Computed values

| Formula | Symmetry | Case | Theory | Remark | Result |
|---|---|---|---|---|---|
| orthorhombic BaS$_{3}$ | Aea2, No. 41 | under uniaxial strain of +2.4% in the [010] direction | PBEsol | - | strain energy 1.524 meV per atom; longitudinal stress in uniaxial tension (+) or compression (−) 0.781 GPa |
| rhombohedral In$_{3}$AlAs$_{4}$ | R3m, No. 160 | - | LDA | doubtful: it includes the strain energy of another functional's geometry | ΔE$_{f}$ -0.25 eV per atom |
| wurtzite BP | - | under uniaxial strain of -0.8% in the [11$\bar{2}$0] direction | GFN1-xTB (tight binding) | - | lowest ω$_{opt}$(Γ) (< 0 if imaginary) 191.5 cm^-1 |
| monoclinic Cs$_{5}$K$_{3}$S$_{2}$Se$_{2}$ | Cm, No. 8 | under uniaxial strain of +2.4% in the [100] direction | HSE06 | - | calculated direct gap E$_{g}$,dir 2.853 eV |